First-principles data

Al₅GaN₆(10-10) surface in P31m, trigonal, 4.7 Å thick film by DFT (PBEsol) => calculated VBM–CBM gap 1.93 eV
ordered Ga₀.₇₅Al₀.₂₅As₀.₅P₀.₂₅Sb₀.₂₅ in Pm, monoclinic by B3LYP => calculated VBM–CBM gap 0.81 eV
β-gallium(II) sulfide by DFT (LDA) => calculated VBM–CBM gap 1.47 eV; vs experiment: band gap 2.5 eV
beta-silicon nitride by HSE06@PBE => calculated VBM–CBM gap 5.78 eV; vs experiment: Si3N4 (amorphous): band gap 5.0 eV (298 K)